formula  system  functional  remark  result
amorphous HfO2 with 6.7 OH per nm²  trichloro(cyclopentadienyl)hafnium adsorbed on a full inhibitor layer of aniline (bound by aniline + OH* → C6H6N* + H2O; 4.2 per nm²), 1.19 nm² cell  transition-state theory on HSE06-D3(BJ)//r2SCAN+rVV10  not checked against measurements; one patch of a glass that a learned potential made; with estimated vibrations  log10 of the molecular desorption rate constant in s⁻¹ at 150 °C 10.6; log10 of the molecular desorption rate constant in s⁻¹ at 250 °C 12.0; log10 of the molecular desorption rate constant in s⁻¹ at 350 °C 12.9
clean TiN(100) surface  MoO2Cl2 adsorbed on a full inhibitor layer of methanethiol (bound by MeSH → CH3S* + ½ H2; 6.2 per nm²), supercell area of 1.78 nm²  transition-state theory on optB88-vdW//r2SCAN+rVV10  not checked against measurements; it binds more strongly between the inhibitors; its electronic state is in doubt; rates may be too high at low temperature; with estimated vibrations  log10 of the molecular desorption rate constant in s⁻¹ at 250 °C 12.0; log10 of the molecular desorption rate constant in s⁻¹ at 400 °C 13.0
bare (110) face of tungsten  SiH3(NSi2H6) adsorbed on a full inhibitor layer of butanethiol (bound by BuSH → C4H9S* + ½ H2; 6.1 per nm²), less one molecule per cell,, supercell area of 1.48 nm²  transition-state theory on r2SCAN+rVV10  not checked against measurements; the reference layer relaxed to a lower form; with estimated vibrations  log10 of the molecular desorption rate constant in s⁻¹ at 150 °C 12.6
bare (111) face of copper  (1-ethyl-1,4-cyclohexadiene)(ethylbenzene)ruthenium adsorbed on a full inhibitor layer of butanethiol (bound by BuSH → C4H9S* + ½ H2; 6.1 per nm²), less one molecule per cell,, supercell area of 1.48 nm²  transition-state theory on optB88-vdW//r2SCAN+rVV10  not checked against measurements; with estimated vibrations  log10 of the molecular desorption rate constant in s⁻¹ at 150 °C 9.5; log10 of the molecular desorption rate constant in s⁻¹ at 250 °C 11.3; log10 of the molecular desorption rate constant in s⁻¹ at 350 °C 12.6
bare (0001) face of ruthenium  tetrakis(tert-butoxo)hafnium adsorbed on a full inhibitor layer of (dimethylamino)trimethylsilane (bound by SiMe3(NMe2) → SiC5H14N* + ½ H2; 1.9 per nm²), supercell area of 1.57 nm²  transition-state theory on r2SCAN+rVV10  not checked against measurements; with estimated vibrations  log10 of the molecular desorption rate constant in s⁻¹ at 150 °C 12.6
amorphous SiO2 with 4.1 OH per nm²  Si(NCO)4 adsorbed on a full inhibitor layer of (dimethylamino)trimethylsilane (bound by SiMe3(NMe2) + H* → SiC3H9* + C2H7N; 2.8 per nm²), 1.45 nm² cell  transition-state theory on rev-vdW-DF2//r2SCAN+rVV10  not checked against measurements; one patch of a glass that a learned potential made; the slab has a lower form; with estimated vibrations  log10 of the molecular desorption rate constant in s⁻¹ at 150 °C 12.0
amorphous MoO3 with 4.1 OH per nm² (a model of molybdenum's native oxide)  H2 adsorbed on a full inhibitor layer of acetic acid (bound by AcOH + OH* → C2H3O2* + H2O; 4.1 per nm²), 1.46 nm² cell  transition-state theory on HSE06-D3(BJ)//r2SCAN+rVV10  r2SCAN+rVV10 missed its lab check on layers' densities and losses; one patch of a glass that a learned potential made; the reference surface relaxed to a lower form  log10 of the molecular desorption rate constant in s⁻¹ at 150 °C 12.8; log10 of the molecular desorption rate constant in s⁻¹ at 250 °C 12.8; log10 of the molecular desorption rate constant in s⁻¹ at 350 °C 12.8; log10 of the molecular desorption rate constant in s⁻¹ at 450 °C 12.7
Si(100)-(2×1), with one H on each dimer atom, carrying the product of Ru(chd)(CO)3 → Ru(chd)(CO)2* + CO  H2 adsorbed, 1.18 nm² cell  transition-state theory on optB88-vdW//r2SCAN+rVV10  not checked against measurements  log10 of the molecular desorption rate constant in s⁻¹ at 150 °C 12.4; log10 of the molecular desorption rate constant in s⁻¹ at 250 °C 12.4; log10 of the molecular desorption rate constant in s⁻¹ at 350 °C 12.4; log10 of the molecular desorption rate constant in s⁻¹ at 450 °C 12.4
dimerized (100) face of Si0.5Ge0.5 (2×1 reconstruction, every dimer atom singly H-terminated)  (cyclopentadienyl)tris(dimethylamido)hafnium adsorbed, supercell area of 1.22 nm²  transition-state theory on optB88-vdW//r2SCAN+rVV10  not checked against measurements; one random arrangement of the alloy  log10 of the molecular desorption rate constant in s⁻¹ at 150 °C 9.9; log10 of the molecular desorption rate constant in s⁻¹ at 250 °C 11.6; log10 of the molecular desorption rate constant in s⁻¹ at 350 °C 12.8
clean TiSi2(001) with the C54 structure  H2 adsorbed on a full inhibitor layer of acetylacetone (enol) (bound by Hacac → C5H7O2* + H*; 2.6 per nm²), supercell area of 1.57 nm²  transition-state theory on rev-vdW-DF2//r2SCAN+rVV10  r2SCAN+rVV10 missed its lab check on layers' densities and losses; the slab has a lower form  log10 of the molecular desorption rate constant in s⁻¹ at 150 °C 12.1; log10 of the molecular desorption rate constant in s⁻¹ at 250 °C 12.1; log10 of the molecular desorption rate constant in s⁻¹ at 350 °C 12.0; log10 of the molecular desorption rate constant in s⁻¹ at 450 °C 12.0